YAgOSe (R-3m)
functional: PBEsol
mean electron mass: 0.29 electron masses

Ti₂NbRuAl₄ (Pmmm, no. 47), W incorporated on the Nb sublattice, 1 in 4
functional: SOGGA
remark: doubtful: it includes the strain energy of another functional's geometry
substitution energy: 0.70 eV

KBe4As3 (P4/mmm), neutral Be vacancy, 32-atom cell, from the pure elements
functional: HSE06
remark: doubtful: it includes the strain energy of another functional's geometry
defect formation energy: 1.39 eV

Mg₂PdO₄ (Imma, no. 74), Be incorporated on the Mg sublattice (6-fold site), 1 in 16
functional: SevenNet-l3i5 (machine-learned potential)
substitution energy: 1.12 eV

MgNiSi (I4/mmm, no. 139), Al incorporated on the Si sublattice, 1 in 10
functional: PBEsol+DMFT
largest lasting moment of a d shell in the paramagnet: 0.065 μB
largest instantaneous moment of a d shell: 0.916 μB

FrCdI₃ (C2/m, no. 12), (110)-oriented surface, 17.4 Å film
functional: HSE06
surface energy: 0.06 J/m²

Ag₂Cu₃ (R3̄m, no. 166)
functional: EAM (force field)
lowest optical phonon at the zone centre (negative if imaginary): 51.87 cm⁻¹

Li₄UO₅ (I4/m, no. 87), P incorporated on the O sublattice (next to 5 Li and 1 U), 1 in 20
functional: HSE06
computed gap between filled and empty levels: 1.522 eV
net spin moment of the cell: 1 μB
largest spin moment on one atom: 0.360 μB

InSbSe (Cm, no. 8)
functional: rev-vdW-DF2
volume: 33.7 Å³ per atom

MnBiO₄ (Cmmm, no. 65), (010)-oriented surface, 13.5 Å film
functional: r2SCAN+rVV10
work function: 6.06 eV

Pt₃Te₈ (R3̄, no. 148), (0001)-oriented surface, 7.2 Å film
functional: r2SCAN+SOC
computed band gap: 0.00 eV

Cr2O3, (010) film, about 8 Å thick, with Al for the outermost Cr
functional: r2SCAN
largest spin moment on one atom: 2.849 μB

Ag₂ZnSiS₄ (Pc, no. 7), Ge incorporated on the Si sublattice, 1 in 4
functional: PBEsol
computed widest gap near the Fermi level: 1.466 eV
computed gap between filled and empty levels: 1.466 eV
measured: undoped Ag2ZnSiS4 (monoclinic, Pc): band gap 3.28 eV (direct)

MgZn₂S₃ (Imm2, no. 44)
functional: r2SCAN
volume: 20.5 Å³ per atom

4H-CdBr₂, isolated sheet, 1 layer
functional: r2SCAN+D3(BJ)
hole mass (harmonic mean over directions): 0.912 m_e

Sc₅Co₂ (C2/c, no. 15), (110)-oriented surface, 10.8 Å film
functional: r2SCAN
density of states within about 0.2 eV of the Fermi level: 0.947 states/eV per atom

Cs₂Ca₂PAs (P4mm, no. 99), La incorporated on the Ca sublattice, 1 in 8
functional: PET-OMat-S+D3(BJ) (machine-learned potential)
substitution energy: 0.42 eV

zinc-blende BeS (F-43m), Bi substituting for Be, 12.5% Bi
functional: BEEF-vdW
remark: doubtful
net spin moment of the cell: 0.376 μB
largest spin moment on one atom: 0.083 μB

Sn₄S₃Se₂Te₃ (P3m1, no. 156), neutral antisite S on the Sn sublattice (site 1 of 4), 36-atom cell, from the pure elements
functional: MACE-MPA-0 (machine-learned potential)
remark: doubtful: it includes the strain energy of another functional's geometry
defect formation energy: 1.78 eV

Hf2Ge (I4/mcm), Pt substituting for Ge, 1 in 8
functional: SCAN+rVV10
remark: doubtful: it includes the strain energy of another functional's geometry
substitution energy: -0.12 eV

Ti5MoRu4 (P4/mmm)
functional: MACE-MPA-0 (machine-learned potential)
energy of formation: -0.64 eV per atom

PbSnSSe (R3m, no. 160), (112̄0)-oriented surface, 10.5 Å film
functional: r2SCAN
remark: doubtful: the cells may differ in a second way, such as a distortion that only some of them made, so their differences needn't come from the stated change
electron affinity: 3.74 eV

Na2HOBr (P21/m)
functional: PBEsol
mean electron mass: 0.35 electron masses

Pt₂B (Fddd, no. 70), neutral H interstitial, 24-atom cell, B-rich
functional: PBEsol
defect formation energy: 0.44 eV

MgCd₂SSe₂ (Immm, no. 71), (001)-oriented surface, 11.7 Å film
functional: HSE06
electron affinity: 4.84 eV

HfMoN₂ (P6̄m2, no. 187), vanadium incorporated on the Mo sublattice, 25% V
functional: rSCAN
density of states within about 0.4 eV of the Fermi level: 0.417 states/eV per atom

MgGa₂Te₄ (I4̄2m, no. 121)
functional: PBEsol
hole mass (harmonic mean over directions): 0.208 m_e
shear modulus (Hill average): 14.64 GPa
Young's modulus (Hill average): 37.95 GPa
elastic constant C11: 49.98 GPa
elastic constant C12: 36.19 GPa

VNbO₄ (Pmma, no. 51)
functional: PBEsol+DMFT
largest lasting moment of a d shell in the paramagnet: 1.878 μB
largest instantaneous moment of a d shell: 2.156 μB

BaMgBiH (P3m1)
functional: r2SCANh
computed widest gap near the Fermi level: 2.321 eV
computed gap between filled and empty levels: 2.321 eV

LaCuAlSi₂ (I4̄m2, no. 119), (100)-oriented surface, 8.1 Å film
functional: HSEsol
work function: 3.82 eV

IrB (P4/nmm, no. 129), (100)-oriented surface, 17.1 Å film
functional: HSE06
work function: 5.00 eV

Ag₃Cu₄ (I4/mmm, no. 139), Ni incorporated on the Ag sublattice (12-fold site), 1 in 15
functional: mBEEF
remark: doubtful: it includes the strain energy of another functional's geometry
substitution energy: 0.83 eV